{"formula": "Au7CuSn8", "sg": "P-3m1", "case": "Vac_Au^{0} defect (site 2 of 4), 48-atom simulation cell, with respect to the elemental phases", "xc": "LDA", "remark": "doubtful: it includes the strain energy of another functional's geometry", "defect formation energy [eV]": 1.1}
{"formula": "MgHg4SeTe4", "sg": "Imm2", "case": "Vac_Hg^{0} defect (site 4 of 4), 30-atom simulation cell, with respect to the elemental phases", "xc": "r²SCAN", "defect formation energy [eV]": 1.9}
{"formula": "TiVCSi", "sg": "Pmm2", "case": "Va_V^{0} defect (12-fold site), 32-atom simulation cell, with respect to the elemental phases", "xc": "PBEsol", "defect formation energy [eV]": 2.7}
{"formula": "Mn3Ge", "sg": "I4/mmm", "case": "neutral Mn-on-Ge antisite, 32-atom cell, Mn-rich", "xc": "BLYP", "remark": "doubtful: it includes the strain energy of another functional's geometry", "defect formation energy [eV]": 0.0}
{"formula": "GaSb", "sg": "R-3m", "case": "Vac_Sb^{0} defect, supercell of 28 atoms, under gallium-rich conditions", "xc": "HSE06", "remark": "doubtful: it includes the strain energy of another functional's geometry", "defect formation energy [eV]": 2.3}
{"formula": "LuAlSi", "sg": "Cmcm", "case": "Lu_Al^{0} defect, 36-atom simulation cell, with respect to the elemental phases", "xc": "HSE06", "remark": "doubtful: it includes the strain energy of another functional's geometry", "defect formation energy [eV]": 1.1}
{"formula": "LaCuPdSb2", "sg": "P4/nmm", "case": "Cu_Sb^{0} defect (4-fold site), 40-atom simulation cell, with respect to the elemental phases", "xc": "optB88-vdW", "remark": "doubtful: it includes the strain energy of another functional's geometry", "defect formation energy [eV]": -0.3}
{"formula": "ScGaAlN3", "sg": "Cmc21", "case": "Vac_Sc^{0} defect, 24-atom simulation cell, with respect to the elemental phases", "xc": "r²SCAN", "defect formation energy [eV]": 9.3}
{"formula": "Ta2V2CN3", "sg": "P3m1", "case": "C_N^{0} defect (site 1 of 3), 32-atom simulation cell, with respect to the elemental phases", "xc": "vdW-DF2", "remark": "doubtful: it includes the strain energy of another functional's geometry", "defect formation energy [eV]": 1.6}
{"formula": "Sr2Rh4Sn3Sb", "sg": "P-4m2", "case": "Sb_Rh^{0} defect (site 2 of 3), 30-atom simulation cell, with respect to the elemental phases", "xc": "PBEsol", "defect formation energy [eV]": 1.1}
{"formula": "HfMo2CrN4", "sg": "Pm", "case": "Cr_Hf^{0} defect (site 2 of 2), 32-atom simulation cell, with respect to the elemental phases", "xc": "MACE-MPA-0 (machine-learned potential)", "defect formation energy [eV]": 1.2}
{"formula": "Sc2MnPt9", "sg": "P4/mmm", "case": "Mn_Pt^{0} defect (site 1 of 4), 24-atom simulation cell, with respect to the elemental phases", "xc": "PBEsol", "defect formation energy [eV]": 0.4}
{"formula": "TaW3S2Se6", "sg": "Pm", "case": "Vac_Se^{0} defect (site 3 of 6), 24-atom simulation cell, with respect to the elemental phases", "xc": "rev-vdW-DF2", "defect formation energy [eV]": 2.6}
{"formula": "TaNbC2", "sg": "P-1", "case": "H_i^{0} defect, 32-atom simulation cell, with respect to the elemental phases", "xc": "PBEsol", "defect formation energy [eV]": 1.7}
{"formula": "Li5NbO5", "sg": "C2/c", "case": "Nb_Li^{0} defect (site 1 of 3), 44-atom simulation cell, with respect to the elemental phases", "xc": "r²SCAN", "defect formation energy [eV]": 3.6}
{"formula": "MgV2Cl6", "sg": "C2/m", "case": "neutral V vacancy, 27-atom cell, from the pure elements", "xc": "rVV10", "remark": "not the ground state", "defect formation energy [eV]": 0.4}
{"formula": "In3Ga2P5", "sg": "C2", "case": "Vac_In^{0} defect (site 2 of 2), 30-atom simulation cell, with respect to the elemental phases", "xc": "PBEsol", "remark": "doubtful", "defect formation energy [eV]": 4.3}
{"formula": "Co3Pt13", "sg": "Amm2", "case": "neutral Pt vacancy (site 2 of 7), 32-atom cell, Co-rich", "xc": "TM", "remark": "doubtful: it includes the strain energy of another functional's geometry", "defect formation energy [eV]": 1.5}
{"formula": "Ta5CN4", "sg": "P-6m2", "case": "neutral C vacancy, 40-atom cell, from the pure elements", "xc": "SevenNet-0 (machine-learned potential)", "defect formation energy [eV]": 1.6}
{"formula": "RhCu5", "sg": "R32", "case": "neutral Rh vacancy, 24-atom cell, Cu-rich", "xc": "r²SCAN", "defect formation energy [eV]": 1.2}
{"formula": "InGaNAs", "sg": "Cm", "case": "O_i^{0} defect, 32-atom simulation cell, with respect to the elemental phases", "xc": "SevenNet-l3i5 (machine-learned potential)", "defect formation energy [eV]": -1.5}
{"formula": "Pb4S3Se", "sg": "P2/m", "case": "Se_S^{0} defect (site 1 of 3), 32-atom simulation cell, with respect to the elemental phases", "xc": "rVV10", "defect formation energy [eV]": 0.3}
{"formula": "InAlPSb", "sg": "Cm", "case": "Vac_P^{0} defect (site 2 of 4), 32-atom simulation cell, with respect to the elemental phases", "xc": "MACE-MPA-0+D3(BJ) (machine-learned potential)", "defect formation energy [eV]": 2.9}
{"formula": "r-BN", "sg": "R3m", "case": "neutral H interstitial, 64-atom cell, B-rich", "xc": "SevenNet-0 (machine-learned potential)", "remark": "doubtful: it includes the strain energy of another functional's geometry", "defect formation energy [eV]": 0.9}
{"formula": "Mg7Au", "sg": "Fm-3m", "case": "neutral Au-on-Mg antisite (next to 2 Au and 10 Mg), 64-atom cell, Au-rich", "xc": "r2SCAN+D3(BJ)-ATM", "defect formation energy [eV]": -1.2}
{"formula": "Mg2Sc2Pt3", "sg": "R-3m", "case": "neutral Sc-on-Pt antisite (14-fold site), 49-atom cell, from the pure elements", "xc": "r2SCAN-L", "remark": "doubtful: it includes the strain energy of another functional's geometry", "defect formation energy [eV]": 2.1}
{"formula": "La4RhPd", "sg": "P4/mcc", "case": "O_i^{0} defect, 24-atom simulation cell, with respect to the elemental phases", "xc": "N12", "remark": "doubtful: it includes the strain energy of another functional's geometry", "defect formation energy [eV]": -4.8}
{"formula": "MnAu5Al", "sg": "P4/mmm", "case": "neutral Mn-on-Al antisite, 28-atom cell, from the pure elements", "xc": "r2SCAN+rVV10", "defect formation energy [eV]": 0.7}
{"formula": "In8P5Sb3", "sg": "Pm", "case": "neutral P-on-Sb antisite (site 2 of 3), 32-atom cell, from the pure elements", "xc": "r2SCAN+rVV10", "defect formation energy [eV]": -0.5}
{"formula": "ZrPtNi4", "sg": "F-43m", "case": "neutral N interstitial, 24-atom cell, from the pure elements", "xc": "MACE-MPA-0 (machine-learned potential)", "remark": "doubtful", "defect formation energy [eV]": 1.0}
{"formula": "ZnSb2Te", "sg": "R3m", "case": "H_i^{0} defect, 28-atom simulation cell, with respect to the elemental phases", "xc": "PET-MAD-S 1.6+D3(BJ) (machine-learned potential)", "defect formation energy [eV]": 0.9}
{"formula": "Ca2RuPt3Si4", "sg": "P-4m2", "case": "Pt_Si^{0} defect (site 2 of 3), 30-atom simulation cell, with respect to the elemental phases", "xc": "HSE06", "remark": "doubtful: it includes the strain energy of another functional's geometry", "defect formation energy [eV]": 0.7}